Computed values

Q: What does PBEsol give for Bi substituting for Si (next to 3 Ge and 1 Sn) in Sn5Ge4Si3 in P3m1 (1 in 9) (remark: doubtful)?
A: The net spin moment of the cell is 0.284 μB and the largest spin moment on one atom is 0.008 μB.

Task: estimate the HSE06 result for a neutral missing Sn atom in ordered Cd0.5Zn1.5SnO4 in R-3m (28-atom cell).
Answer: net spin moment of the cell 4 μB and largest spin moment on one atom 0.835 μB

Task: estimate the vdW-DF-C09 result for a neutral Co vacancy in BaCoO2 in P3121 (36-atom cell).
Answer: net spin moment of the cell 26 μB and largest spin moment on one atom 2.517 μB

Q: What does r2SCAN+D3(BJ)-ATM give for an Y-for-vanadium substitution (site 1 of 3) in barium vanadium oxide Ba2V3O9 in P21 (1 in 6)?
A: The net spin moment of the cell is 0.000 μB and the largest spin moment on one atom is 0.000 μB.

Q: What does r2SCAN give for a S-for-Cl substitution (site 1 of 2) in Cs4AuHCl2 in P2/m (1 in 8)?
A: The net spin moment of the cell is 1 μB and the largest spin moment on one atom is 0.805 μB.

Task: estimate the PBEsol result for a neutral missing O atom (next to 3 Cr and 1 Mn) in manganese chromium iron oxide Mn2Cr3FeO8 in R-3m (28-atom cell).
Answer: net spin moment of the cell 4 μB and largest spin moment on one atom 3.948 μB

Task: estimate the SOGGA11 result for a neutral Mo vacancy (site 4 of 4) in Mo4S7Te in P3m1 (36-atom cell) (remark: doubtful).
Answer: net spin moment of the cell 0.135 μB and largest spin moment on one atom 0.031 μB

Task: estimate the r2SCAN+rVV10 result for a Te-for-Bi substitution (site 1 of 2) in ordered Rb1.5K0.5NaBi in P3m1 (1 in 8) (remark: doubtful).
Answer: net spin moment of the cell 0.250 μB and largest spin moment on one atom 0.012 μB

Q: What does PBEsol give for a B-for-Fe substitution in rhombohedral BFO in R3c (1 in 8)?
A: The net spin moment of the cell is 5 μB and the largest spin moment on one atom is 3.555 μB.

Q: What does HSE06 give for Te substituting for Se (8-fold site) in CmSe2 in P4/nmm (1 in 16)?
A: The net spin moment of the cell is 55.96 μB and the largest spin moment on one atom is 6.837 μB.

Task: estimate the BEEF-vdW result for Co substituting for Fe in Fe2GaSi in P4/mmm (1 in 16) (remark: doubtful).
Answer: net spin moment of the cell 0.002 μB

Q: What does r2SCAN give for an As-for-O substitution (3-fold site) in tribarium tungstate in C2/m (1 in 24)?
A: The net spin moment of the cell is 1 μB and the largest spin moment on one atom is 0.509 μB.

Task: estimate the DD-r2SCANH result for a Rh-for-Pb substitution (6-fold site) in lead tetroxide in P42/mbc (1 in 12).
Answer: net spin moment of the cell 1 μB and largest spin moment on one atom 0.599 μB

Q: What does Hartree-Fock give for an Ag-for-Si substitution in eulytine (bismuth orthosilicate) (1 in 6)?
A: The net spin moment of the cell is 3 μB and the largest spin moment on one atom is 0.759 μB.

Task: estimate the LDA result for a C-for-As substitution in francium copper arsenide Fr3Cu3As2 in R-3m (1 in 8).
Answer: net spin moment of the cell 0.999 μB and largest spin moment on one atom 0.157 μB

Task: estimate the PBEsol result for a neutral Co-on-Ru antisite in intermetallic RuIrCo in I4mm (27-atom cell) (remark: doubtful).
Answer: net spin moment of the cell 10.98 μB

Q: What does PBEsol give for a Ni-for-Sn substitution in orthorhombic tin(II) sulfide in Pnma (1 in 16) (remark: doubtful: it relaxed to a cell whose proportions differ from the given one's by over 8%)?
A: The net spin moment of the cell is 0.982 μB and the largest spin moment on one atom is 0.592 μB.

Task: estimate the r2SCAN result for an Au-for-Ga substitution in spinel zinc gallium oxide (12.5% Au) (remark: doubtful: two programs disagree under PBEsol).
Answer: net spin moment of the cell 2 μB and largest spin moment on one atom 0.884 μB

Q: What does PBEsol give for a Rh-for-Ta substitution in lanthanum orthotantalate in Cmc21 (12.5% Rh)?
A: The net spin moment of the cell is 2 μB and the largest spin moment on one atom is 0.847 μB.

Task: estimate the mBEEF result for As substituting for Te in RbK2TeH in P4/mmm (1 in 8).
Answer: net spin moment of the cell 1 μB and largest spin moment on one atom 0.332 μB

Q: What does optB88-vdW give for a Ni-for-In substitution in monoclinic indium orthotantalate (1 in 4)?
A: The net spin moment of the cell is 1 μB and the largest spin moment on one atom is 0.846 μB.

Task: estimate the PBEsol result for a neutral missing O atom (site 3 of 4) in MgNiP2O7 in C2 (33-atom cell).
Answer: net spin moment of the cell 6 μB and largest spin moment on one atom 1.603 μB

Q: What does r2SCAN give for a W-for-Ag substitution in chalcopyrite silver aluminum disulfide (1 in 8)?
A: The net spin moment of the cell is 5 μB and the largest spin moment on one atom is 2.743 μB.

Q: What does DD-RSH-CAM give for a Ni-for-Au substitution in rubidium potassium gold antimonide RbKAuSb in Amm2 (1 in 8)?
A: The net spin moment of the cell is 1 μB and the largest spin moment on one atom is 1.029 μB.

Q: What does r2SCAN give for a Fe-for-B substitution in wurtzite boron nitride (1 in 36)?
A: The net spin moment of the cell is 5 μB and the largest spin moment on one atom is 3.483 μB.

Task: estimate the PBEsol result for a Se-for-Br substitution (site 1 of 3) in cesium indium bromide CsInBr3 in P-1 (1 in 18).
Answer: net spin moment of the cell 1 μB and largest spin moment on one atom 0.251 μB

Task: estimate the PBEsol result for a neutral Cl vacancy in Rb2ThCl2I4 in C2/m (36-atom cell).
Answer: net spin moment of the cell 0.987 μB and largest spin moment on one atom 0.309 μB

Task: estimate the PBEsol result for Cu substituting for Ni (site 2 of 3) in MgHf2Ni9 in C2/m (1 in 27) (remark: doubtful).
Answer: net spin moment of the cell 0.000 μB

Task: estimate the AM05 result for a C-for-Ga substitution in Ga2S2Te in I41md (1 in 16).
Answer: net spin moment of the cell 1 μB and largest spin moment on one atom 0.361 μB

Q: What does r2SCAN give for Mn substituting for Fe in TaRuFeAl in F-43m (1 in 8) (remark: doubtful: the moment doesn't fit the electron count, so bands are partly filled on this k-mesh)?
A: The net spin moment of the cell is 0.778 μB and the largest spin moment on one atom is 0.744 μB.

Task: estimate the r2SCAN result for a P-for-Se substitution in ordered WSe0.5Te1.5 in P-3m1 (1 in 8) (remark: doubtful: the moment doesn't fit the electron count, so bands are partly filled on this k-mesh).
Answer: net spin moment of the cell 0.556 μB and largest spin moment on one atom 0.112 μB

Task: estimate the AM05 result for a Li-for-In substitution in indium orthoniobate in P2/c (1 in 8).
Answer: net spin moment of the cell 2 μB and largest spin moment on one atom 0.588 μB